First-principles data

Task: estimate the SG4 result for a neutral Pd vacancy defect (site 1 of 4) in In2Pd9La (space group P4/mmm, #123) (periodic cell with 24 atoms).
Answer: density of states within about 0.4 eV of the Fermi energy 0.693 states/eV per atom

Task: estimate the HSE06 result for In2Ba6O (space group P2_1/c, #14).
Answer: density of states within about 0.4 eV of the Fermi energy 0.843 states/eV per atom

Q: What does PBEsol give for Sc4SiTe3 (space group P2/c)?
A: The density of states within about 0.4 eV of the Fermi energy is 0.439 states/eV per atom.

Task: estimate the TM result for SnW3V2 (space group Cmmm, #65).
Answer: density of states within about 0.4 eV of the Fermi energy 0.670 states/eV per atom

Task: estimate the AM05 result for a neutral B interstitial in Mg4YPt2 (space group P42/mnm) (28-atom cell).
Answer: density of states within about 0.4 eV of the Fermi energy 0.497 states/eV per atom

Q: What does MN12-SX give for Al3AgSc3Ge2 (space group P31m, #157)?
A: The density of states within about 0.4 eV of the Fermi energy is 0.363 states/eV per atom.

Q: What does PBEsol give for Mn2Ge (space group P6_3/mmc, #194)?
A: The density of states within about 0.4 eV of the Fermi energy is 0.956 states/eV per atom, the spin polarization near the Fermi level is -12.04 % and the maximum atom-resolved spin moment is 2.163 Bohr magnetons.

Q: What does r²SCAN+SOC give for AlGa2Sc2 (space group P4/mbm, #127)?
A: The density of states within about 0.4 eV of the Fermi energy is 0.449 states/eV per atom.

Task: estimate the r2SCAN result for PbSnRu2O6 (space group R3).
Answer: density of states within about 0.4 eV of the Fermi energy 0.424 states/eV per atom, spin polarization near the Fermi level -73.84 % and maximum atom-resolved spin moment 0.723 Bohr magnetons

Q: What does PBEsol give for a neutral Al vacancy defect (8-fold site) in Al3Ni2Nb (space group P4/mmm, #123) (periodic cell with 24 atoms)?
A: The density of states within about 0.4 eV of the Fermi energy is 0.519 states/eV per atom.

Task: estimate the r²SCAN+SOC result for Ti5Ge3 (space group P6_3/mcm, #193).
Answer: density of states within about 0.4 eV of the Fermi energy 0.670 states/eV per atom

Q: What does r2SCAN give for a Co atom occupying a Pt lattice site in Cu2PtMn (space group P4/mmm, #123) (1/8 substitution)?
A: The density of states within about 0.4 eV of the Fermi energy is 0.279 states/eV per atom, the spin polarization near the Fermi level is -14.42 %, the net spin magnetic moment per cell is 37.81 Bohr magnetons and the maximum atom-resolved spin moment is 4.139 Bohr magnetons.

Task: estimate the r²SCAN+SOC result for a Cs atom occupying a Ba lattice site (8-fold site) in Sn2Zn2Ba3 (space group C2/m, #12) (1/12 substitution).
Answer: density of states within about 0.4 eV of the Fermi energy 0.529 states/eV per atom

Task: estimate the LDA result for a neutral Fe-on-Co antisite (next to 2 Co, 2 Fe, 2 Mn and 6 Ni) in MnFe2Co3Ni6 (space group P2/m) (24-atom cell).
Answer: density of states within about 0.4 eV of the Fermi energy 1.168 states/eV per atom, spin polarization near the Fermi level -3.03 %, net spin magnetic moment per cell 30.18 Bohr magnetons and maximum atom-resolved spin moment 2.604 Bohr magnetons

Q: What does r2SCAN give for neutral O at an interstitial site in Mn2CrC (space group Cmcm, #63) (periodic cell with 24 atoms)?
A: The density of states within about 0.4 eV of the Fermi energy is 0.867 states/eV per atom.

Task: estimate the HSE06 result for a Li atom occupying a Si lattice site in CsCl-type CoSi (1/16 substitution).
Answer: density of states within about 0.4 eV of the Fermi energy 0.110 states/eV per atom, spin polarization near the Fermi level 47.98 %, net spin magnetic moment per cell 13.79 Bohr magnetons and maximum atom-resolved spin moment 1.048 Bohr magnetons